DFT (r2SCAN) predicts that hexagonal Ge (P6₃/mmc, #194) (hexagonal-diamond structure, in tension along [0001], other stresses relaxed) has a length of the most stretched Ge–Ge bond at 12.5% tensile strain of 2.737 Å, a length of the most stretched Ge–Ge bond at 15% tensile strain of 2.812 Å, a length of the most stretched Ge–Ge bond at 17.5% tensile strain of 2.889 Å, a length of the most stretched Ge–Ge bond at 20% tensile strain of 2.971 Å and a length of the most stretched Ge–Ge bond at 22.5% tensile strain of 3.071 Å.